vanadium diantimonide (VSb2) [I4/mcm] was studied in r²SCAN, where its ΔHf equals -0.09 eV/atom.
Sr2Co2ScN3 [C2/m] was studied in r²SCAN, where its ΔHf equals -0.93 eV/atom.